Calculated properties

r2SCAN meta-GGA predicts that Tl2ZnO2 (C2/c, no. 15) has a density of 8.31 g/cm³ and a cohesive energy of 3.19 eV/atom. r2SCAN+rVV10 predicts that LiRh4In5(121) surface (P4/m, no. 83) has a work function of 4.51 eV. r2SCAN+rVV10 predicts that LiMg3IrPtGa2 (P3m1, no. 156) has a volume of 16.9 Å³ per atom. the study of a defect (r2SCAN, against HSE06's band edges) predicts that H at an interstitial site (H_i) in BaNb2O6 (P4, no. 75) has a defect's formation energy in mid-gap, under the growth that favours it of -0.76 eV. r2SCANh gives MgAl2Se4 (R-3m) a calculated least direct gap of 2.29 eV, a calculated band gap with spin-orbit coupling of 2.16 eV, a density of 3.81 g/cm³ and an energy above competing phases of 29 meV/atom. r2SCANh gives LiYMg7Zn15N16 (P3m1, no. 156) a calculated band gap of 1.61 eV. GGA-PBEsol predicts that Hf5Sn2B8 (P-6m2, no. 187) has a formation energy of -0.91 eV per atom. r2SCAN+rVV10 gives NaMo3Se3 (P6_3/mmc, no. 194) a volume of 22.4 Å³ per atom. r2SCAN+rVV10 gives GdBi16CrGe14Te48 (P31m, no. 157) a shear modulus of 14 GPa and a Young's modulus of 34 GPa. vdW-DF-cx gives BSe (R3m, no. 160) a density of 4.61 g/cm³ and an energy above competing phases of 29 meV/atom. HSE06 hybrid DFT predicts that InAlP2 (Pmn2_1, no. 31) has a calculated band gap of 2.25 eV. Experiment gives Al0.5In0.5P (alloy, F-43m) a smallest direct gap of 2.61 eV (film, 6e+17 carriers per cm³, p-type cladding layer in laser structure, photoreflectance). HSE06 hybrid DFT gives Cu2HgGeSe3S (Cm, no. 8) a formation energy of -0.37 eV per atom. rev-vdW-DF2 gives Cs3Li2CuSeS2 (Pmma, no. 51) a volume of 28.7 Å³ per atom. r2SCAN, of the electrons alone, at long wavelengths gives CaAlTaO5 (P2_1/c, no. 14) a birefringence of 0.066 and a refractive index of 1.914. r2SCAN+rVV10 gives Sc2IrTe6 (P-3m1) a bulk modulus of 38 GPa. r2SCAN meta-GGA gives Bi(IO3)3 (P2_1/c, no. 14) a formation energy of -0.52 eV per atom.